Crystal & Symmetry & Functional & Lowest optical-branch frequency at the BZ center (negative for an imaginary mode) [cm-1] \\
\hline
AlGaWO6 & P-31c & PET-OMat-S+D3(BJ) (machine-learned potential) & 74.97 \\
Y2TaNbSi2 & P-4m2 & PET-MAD-S 1.6 (machine-learned potential) & 121.2 \\